DFT results

- C2 Ni1 Sr1 (Amm2), at 300 K: r²SCAN 50% quantile of the κL-weighted phonon frequency distribution 91 cm^-1, 90% quantile of the κL-weighted phonon frequency distribution 198 cm^-1
- Ga1 Gd3 O6 (Cmc2_1), at 600 K: r²SCAN 50% quantile of the κL-weighted phonon frequency distribution 51 cm^-1, 90% quantile of the κL-weighted phonon frequency distribution 145 cm^-1
- Ca2 O12 Si4 Zr1 (P2_1/m), at 300 K: r²SCAN 50% quantile of the κL-weighted phonon frequency distribution 62 cm^-1, 90% quantile of the κL-weighted phonon frequency distribution 394 cm^-1
- samarium niobate (C2/c), at 300 K: r²SCAN 50% quantile of the κL-weighted phonon frequency distribution 69 cm^-1, 90% quantile of the κL-weighted phonon frequency distribution 301 cm^-1